DFT results

Formula; System; Method; Remark; Result
interface of MgS1−xSex (x = 0.0625) with AlxGa1−xAs (x = 0.4375), (110) orientation, at the in-plane lattice constant of Ge; -; HSE06 + spin-orbit coupling; -; "VBO (first layer relative to the second layer) -2.405 eV; theoretical band gap E_g of the first layer 4.342 eV; theoretical band gap E_g of the second layer 1.923 eV"
tetragonal BaTiO3(100) on hexagonal ZnS(10-10) [4H polytype]; -; r2SCAN+rVV10; -; "separation work 0.89 J m-2; minimum atom–atom distance between film and substrate 1.89 Å; interfacial dipole energy -2.62 eV"
In2AsP–a-SiO1.71N0.19 interface; -; r²SCAN; "a learned potential made the glass; this method failed its lab check"; "density of the insulating layer 2.292 g/cm³; ion-clamped dielectric constant of the insulator 2.270"
MgF2(110) with a Ru2B3(10-10) overlayer; -; r2SCAN+rVV10 with HSE06 band edges; this method failed a lab check: a barrier's change between two metals on one substrate; "electron Schottky barrier 2.61 eV; hole Schottky barrier 7.02 eV"
AlGaAs2(112) [zincblende (110)] deposited on Si(110), lattice match 3; -; r2SCAN+rVV10; not checked against measurements; "VBO (film relative to the substrate) -0.18 eV; CBO (film relative to the substrate) 0.44 eV"
MnPt(110) on HfS2(0001); -; r2SCAN+rVV10; this method failed a lab check: work of separation; separation work 1.13 J m-2
Pt2Si(001)/Si(001) interface with P substituted for Si; 1.69·10¹⁴ at./cm²; r²SCAN; "the contact is strongly strained; an idealized interface; this method failed its lab check"; "energy of segregation from the silicon interior to the interface -0.23 eV; energy of segregation to the interface from within Pt2Si -1.04 eV; E(impurity in Pt2Si) − E(impurity in Si) 0.81 eV"
MgTe(10-10) with an Y2BiO2(101) overlayer; -; r2SCAN+rVV10 with HSE06 band edges; this method failed a lab check: a barrier's change between two metals on one substrate; "electron Schottky barrier 1.93 eV; hole Schottky barrier 1.19 eV"
cubic ZrO2(111) on KLaO2(0001); -; r2SCAN+rVV10; -; "separation work 0.31 J m-2; minimum atom–atom distance between film and substrate 2.95 Å; interfacial dipole energy 1.20 eV"
PdHg(101) on SrO2(001); -; r2SCAN+rVV10; -; "minimum atom–atom distance between film and substrate 2.81 Å; interfacial dipole energy 0.80 eV"
Pm-3m TaIr3(110) on P63/mmc InSe(0001); -; r2SCAN+rVV10 with HSE06 band edges; this method failed a lab check: a barrier's change between two metals on one substrate; "electron Schottky barrier 0.10 eV; hole Schottky barrier 1.02 eV"
P-4m2 Si3Ge(112) [diamond structure (110)] on P-4m2 AlInP2(100) [zincblende (110)], fit 2; -; r2SCAN+rVV10; not checked against measurements; "VBO (film relative to the substrate) 0.72 eV; CBO (film relative to the substrate) -0.63 eV"
GaN–a-GeMgO3 interface; -; r2SCAN with hybrid band edges; a learned potential made the glass; ΔE_v (barrier for holes) 1.457 eV
Ia-3d Y3Al5O12(110) on Pmc21 ScAlN2(010) [wurtzite (10-10)]; -; r2SCAN+rVV10 with HSE06 band edges; -; "VBO (film relative to the substrate) -1.86 eV; CBO (film relative to the substrate) 0.17 eV"
interface of GaN with AlxGa1−xN (x = 0.375), (0001) orientation, at the in-plane lattice constant of Al0.375Ga0.625N; -; HSE06 + spin-orbit coupling; -; "CBO (second layer relative to the first layer) 0.426 eV; theoretical band gap E_g of the first layer 3.276 eV; theoretical band gap E_g of the second layer 4.030 eV"
HfNi2Ga on ZnTe(001); -; r²SCAN; -; interfacial energy σ 0.69 J m-2
Cmcm InVO4(010) on I4/mmm Ba2ZrO4(110); -; r2SCAN+rVV10 with HSE06 band edges; -; "VBO (film relative to the substrate) -2.41 eV; CBO (film relative to the substrate) -2.37 eV"
Cmcm BaCu4S3(011) on P63/mmc CaIn2P2(10-10); -; r2SCAN+rVV10 with HSE06 band edges; -; "VBO (film relative to the substrate) -0.34 eV; CBO (film relative to the substrate) -0.61 eV"
Nb3Mg on amorphous SiO2; -; r2SCAN with HSE06 band edges; "a learned potential made the glass; doubtful"; hole Schottky barrier 5.906 eV
ZnSiAs2(101) deposited on InGaO3(11-20); -; r2SCAN+rVV10 with HSE06 band edges; -; "VBO (film relative to the substrate) 2.52 eV; CBO (film relative to the substrate) 0.92 eV"
As2SO6(001) with a Ta2C(01-11) overlayer; -; r2SCAN+rVV10 with HSE06 band edges; this method failed a lab check: a barrier's change between two metals on one substrate; "electron Schottky barrier 3.05 eV; hole Schottky barrier 2.67 eV"
LaMg(110) on InSe(0001) (P63/mmc); -; r2SCAN+rVV10; -; "minimum atom–atom distance between film and substrate 2.52 Å; interfacial dipole energy -1.82 eV"
P63mc CdS(10-10) on Pnma Ca2Ge(001); -; r2SCAN+rVV10; -; "separation work 1.19 J m-2; minimum atom–atom distance between film and substrate 2.57 Å; interfacial dipole energy 1.57 eV"
CaSe(100) deposited on Li3NbO4(100); -; r2SCAN+rVV10 with HSE06 band edges; -; "VBO (film relative to the substrate) 2.97 eV; CBO (film relative to the substrate) 0.33 eV"
interface of AlxGa1−xP (x = 0.9375) with AlxGa1−xP (x = 0.3125), (001) orientation, at the in-plane lattice constant of In0.0625Al0.9375P; -; HSE06 + spin-orbit coupling; -; "CBO (second layer relative to the first layer) 0.340 eV; VBO (first layer relative to the second layer) -0.399 eV; theoretical band gap E_g of the first layer 2.198 eV; theoretical band gap E_g of the second layer 2.138 eV"
Ca4As2O(001) deposited on AlN(10-10); -; r2SCAN+rVV10 with HSE06 band edges; -; "VBO (film relative to the substrate) 2.09 eV; CBO (film relative to the substrate) -1.69 eV"
Co2FeSi(110) on Ga2Se3(010); -; r2SCAN+rVV10; -; "minimum atom–atom distance between film and substrate 2.42 Å; interfacial dipole energy 0.75 eV"
SrN2O6(110) on Zn2V2O7(021); -; r2SCAN+rVV10; -; "separation work 0.56 J m-2; minimum atom–atom distance between film and substrate 2.09 Å; interfacial dipole energy -0.81 eV"
VSi2–c-BN(110) interface; -; r²SCAN; -; interfacial energy σ 3.83 J m-2
LaSe(100) on Cu(111); -; r2SCAN+rVV10; -; "separation work 1.73 J m-2; minimum atom–atom distance between film and substrate 2.75 Å; contact potential V_c -2.68 eV"
La2SiO5(100) on Ni(110); -; r2SCAN+rVV10; "an idealized interface; this method failed its lab check"; "inverse areal capacitance of the interface with ions free to relax 0.5 m²/F; excess equivalent oxide thickness Δt_eq with ions relaxed in the field 0.2 Å"
VS2/ML MoSSe (S side down); -; r2SCAN+rVV10 with HSE06 band edges; this method failed a lab check: a barrier's change between two contacts, against spectra; "electron Schottky barrier 1.108 eV; hole Schottky barrier 0.839 eV"